First-principles data

* α-cristobalite SiO2(101) with 4.9 single silanols per nm², C atom (in a molecule with no bond to the surface; bonded to 3 H and Ga) of intact adsorbed GaMe, coverage 0.61 per nm²: HSE06 ΔSCF on r2SCAN+rVV10 geometries (remark: its lab check passed, but had no case like this; at best metastable, as a reacted form is lower) C 1s binding energy (referenced to the vacuum level of the adsorbate-free surface, calibrated to one measured line) 288.61 eV
* pristine (-111) facet of m-HfO2, C atom (bonded to O and 2 C, and to O of the surface) of intact adsorbed acetone, adsorbed at a surface density of 0.76 × 10¹⁴ per cm²: r2SCAN ΔSCF on r2SCAN+rVV10 geometries (remark: not checked against measurements; a bond of the surface opens) core-level C 1s binding-energy shift (relative to C bonded to O and 2 C in gaseous acetone) -0.99 eV, initial-state part of the C 1s shift (relative to C bonded to O and 2 C in gaseous acetone) 0.92 eV, final-state (screening) part of the C 1s shift (relative to C bonded to O and 2 C in gaseous acetone) -1.91 eV
* 2H-tungsten(IV) sulfide, defect pair of a Cl-on-S substitution and an interstitial H atom, 2H polytype, at the measured lattice, charge -1, Cs symmetry, local vibrational mode: the highest of 5, mainly a stretch of W-H: r2SCAN harmonic frequency 1351 cm^-1, harmonic frequency with the defect's H replaced by D 960 cm^-1
* diamond-cubic Ge (Fd-3m), Bi on Ge's site next to S on Ge's site, at the measured lattice, charge 0, spin 1/2, about Cs symmetry, nucleus: S with 3 Ge at 2.31 to 2.67 Å, part of the defect, 2.67 Å from the atom with the most spin: HSE06 (remark: this charge is never the stable one; sensitive to the k-mesh) C_Q(³³S) 22.9 MHz, electric field gradient asymmetry parameter 0.71, net unpaired spin inside the atomic Voronoi polyhedron 0.128 electrons, net s-electron spin within the atom's projector augmented-wave sphere 0.018 electrons, p-orbital spin population in the atom's PAW sphere 0.065 electrons, d contribution to the site's PAW-sphere spin magnetisation 0.005 electrons